{"formula": "gas-phase reaction Mo(CO)5 + SiH(OSiH3)3 → MoH(Si(OSiH3)3)(CO)5", "case": "second reactant: a molecular model of a hydride; surface modeled: silica", "xc": "transition-state theory with Eckart tunneling on PW6B95-D3(BJ)//ωB97X-D3(BJ)", "remark": "not checked against measurements; in ωB97M-V at 300 °C it's limited by collisions, so only an upper bound; a lower saddle may exist; part of the path wasn't followed, so the barrier may be higher; overstated, as the saddle lies below the reactants", "log10 of the rate constant in cm³ molecule⁻¹ s⁻¹ (100 °C, high-pressure limit)": -9.7, "log10 of the rate constant in cm³ molecule⁻¹ s⁻¹ (200 °C, high-pressure limit)": -9.6, "log10 of the rate constant in cm³ molecule⁻¹ s⁻¹ (300 °C, high-pressure limit)": -9.7, "log10 of the rate constant in cm³ molecule⁻¹ s⁻¹ (400 °C, high-pressure limit)": -10.2}
{"formula": "extra N atom at an interstitial site near the amorphous HfO₂/amorphous InGaZn₄O₇ interface", "case": "0.6 Å into the amorphous HfO2 from interface 2, bonded to 3 O at charge +5, bonded to 1 Hf + 1 In + 1 O + 1 Zn at charge -1, Fermi level at the VBM of amorphous InGaZn4O7, against N2 molecules", "xc": "r²SCAN", "remark": "one site in one model; includes a wider rearrangement of the stack; not checked against measurements", "formation energy (charge +1) [eV]": 2.01, "formation energy (charge 0) [eV]": 3.58}
{"formula": "m-hafnium dioxide", "case": "W_{Hf}–Ca_{Hf} pair, charge +1, spin 1/2, about C1 symmetry, nucleus: O with 3 Hf at 2.04 to 2.19 Å, 2.8 Å from the atom with the most spin", "xc": "HSE06", "remark": "this charge is never the stable one", "isotropic ¹⁷O hyperfine coupling a [MHz]": -7.61, "axial ¹⁷O hyperfine coupling b (A∥ = a + 2b) [MHz]": -6.80, "net spin on the atom (in its Voronoi cell) [electrons]": 0.038, "net s spin on the atom (in its PAW sphere) [electrons]": 0.001, "net p spin on the atom (in its PAW sphere) [electrons]": 0.035}
{"formula": "4H-SiC", "sg": "P63mc", "case": "interstitial Ru, 4H polytype, charge -1, spin 1/2, about C1 symmetry, nucleus: Si with 4 C at 1.76 to 1.90 Å, 3.81 Å from the atom with the most spin", "xc": "HSE06", "net spin on the atom (in its Voronoi cell) [electrons]": 0.008, "net s spin on the atom (in its PAW sphere) [electrons]": 0.004, "net p spin on the atom (in its PAW sphere) [electrons]": 0.005, "net d spin on the atom (in its PAW sphere) [electrons]": 0.001}